Computed values

Within r2SCAN, Ca$_{2}$Fe$_{2}$P$_{2}$N (C2/m, No. 12) is found to have a pressure derivative of the band gap of -36.3 meV/GPa, a calculated ∂E$_{g}$/∂(ln V) of 2.73 eV, a calculated volume deformation potential of the minimum direct band gap of 2.69 eV, a logarithmic volume derivative of the magnetic moment of 0.77 and a bulk modulus under hydrostatic loading of 75.2 GPa.

InAsSe (Pnma, No. 62) was studied in r2SCAN+rVV10, where its pressure derivative of the band gap equals -37.8 meV/GPa, its calculated ∂E$_{g}$/∂(ln V) equals 0.76 eV, its calculated volume deformation potential of the minimum direct band gap equals 0.99 eV and its bulk modulus under hydrostatic loading equals 20.1 GPa.

NiScTeO$_{6}$ (P4$_{2}$nm, No. 102) was studied in r2SCAN+U, where its pressure derivative of the band gap equals 32.6 meV/GPa, its calculated ∂E$_{g}$/∂(ln V) equals -5.25 eV, its calculated volume deformation potential of the minimum direct band gap equals -4.85 eV, its logarithmic volume derivative of the magnetic moment equals 2.85 and its bulk modulus under hydrostatic loading equals 161 GPa.

Within r2SCAN+rVV10, C6H12N2S4 (C2/m) is found to have a pressure derivative of the band gap of -185 meV/GPa, a calculated ∂E$_{g}$/∂(ln V) of 2.13 eV, a calculated volume deformation potential of the minimum direct band gap of 2.06 eV and a bulk modulus under hydrostatic loading of 11.5 GPa.

Within r2SCAN+rVV10, K$_{2}$CeSc$_{2}$Se$_{6}$ (C2/m, No. 12) is found to have a pressure derivative of the band gap of 11.9 meV/GPa, a calculated ∂E$_{g}$/∂(ln V) of -0.40 eV, a calculated volume deformation potential of the minimum direct band gap of -0.49 eV and a bulk modulus under hydrostatic loading of 33.6 GPa.

Within r2SCAN, Sr$_{3}$CuRhO$_{6}$ (C2/c, No. 15) is found to have a pressure derivative of the band gap of -0.8 meV/GPa, a calculated ∂E$_{g}$/∂(ln V) of 0.08 eV, a calculated volume deformation potential of the minimum direct band gap of 0.35 eV, a logarithmic volume derivative of the magnetic moment of 0.42 and a bulk modulus under hydrostatic loading of 109 GPa.

KNd(CO$_{3}$)$_{2}$ (Pmn2$_{1}$, No. 31) was studied in r2SCAN (remark: 4f levels left out), where its pressure derivative of the band gap equals 23.1 meV/GPa, its calculated ∂E$_{g}$/∂(ln V) equals -1.29 eV, its calculated volume deformation potential of the minimum direct band gap equals -1.04 eV and its bulk modulus under hydrostatic loading equals 56.1 GPa.

Within r2SCAN+rVV10, MgZnSn$_{2}$As$_{4}$ (I$\bar{4}$, No. 82) is found to have a pressure derivative of the band gap of 78.0 meV/GPa, a calculated ∂E$_{g}$/∂(ln V) of -4.65 eV, a calculated volume deformation potential of the minimum direct band gap of -4.65 eV and a bulk modulus under hydrostatic loading of 59.6 GPa.

Cu$_{2}$SiSe$_{2}$S (Cmc2$_{1}$, No. 36) was studied in r2SCAN, where its pressure derivative of the band gap equals 62.5 meV/GPa, its calculated ∂E$_{g}$/∂(ln V) equals -4.80 eV, its calculated volume deformation potential of the minimum direct band gap equals -4.87 eV and its bulk modulus under hydrostatic loading equals 76.8 GPa.

BaCaTi$_{2}$O$_{6}$ (Amm2, No. 38) was studied in r2SCAN, where its pressure derivative of the band gap equals -2.1 meV/GPa, its calculated ∂E$_{g}$/∂(ln V) equals 0.16 eV and its bulk modulus under hydrostatic loading equals 74.1 GPa.

Within r2SCAN+U, TiTaMoO$_{6}$ (P$\bar{3}$1c, No. 163) is found to have a pressure derivative of the band gap of -11.8 meV/GPa, a calculated ∂E$_{g}$/∂(ln V) of 2.18 eV, a calculated volume deformation potential of the minimum direct band gap of 1.76 eV, a logarithmic volume derivative of the magnetic moment of 0.26 and a bulk modulus under hydrostatic loading of 185 GPa.

CaAu$_{2}$F$_{8}$ (P4/mcc, No. 124) was studied in r2SCAN, where its pressure derivative of the band gap equals -73.7 meV/GPa, its calculated ∂E$_{g}$/∂(ln V) equals 1.47 eV, its calculated volume deformation potential of the minimum direct band gap equals 1.47 eV and its bulk modulus under hydrostatic loading equals 19.9 GPa.

SrLa2PtO5 (P4/mbm) was studied in r2SCAN, where its pressure derivative of the band gap equals 17.8 meV/GPa, its calculated ∂E$_{g}$/∂(ln V) equals -2.12 eV, its calculated volume deformation potential of the minimum direct band gap equals -1.32 eV and its bulk modulus under hydrostatic loading equals 119 GPa.

Within r2SCAN, potassium plumbate (Cmc2$_{1}$, No. 36) is found to have a pressure derivative of the band gap of 31.9 meV/GPa, a calculated ∂E$_{g}$/∂(ln V) of -1.39 eV, a calculated volume deformation potential of the minimum direct band gap of -1.39 eV and a bulk modulus under hydrostatic loading of 43.5 GPa.

Within r2SCAN, moganite-type aluminum phosphate is found to have a pressure derivative of the band gap of 130 meV/GPa, a calculated ∂E$_{g}$/∂(ln V) of -2.92 eV, a calculated volume deformation potential of the minimum direct band gap of -2.80 eV and a bulk modulus under hydrostatic loading of 22.4 GPa. Experiment gives AlPO4 (berlinite, P3121) a bulk modulus of 36 GPa (single crystal, isothermal, pressure derivative assumed 4, static compression).

Within r2SCAN+rVV10, C$_{20}$H$_{28}$N$_{6}$O$_{6}$ (P$\bar{1}$, No. 2) is found to have a pressure derivative of the band gap of -103 meV/GPa, a calculated ∂E$_{g}$/∂(ln V) of 1.33 eV, a calculated volume deformation potential of the minimum direct band gap of 1.02 eV and a bulk modulus under hydrostatic loading of 12.9 GPa.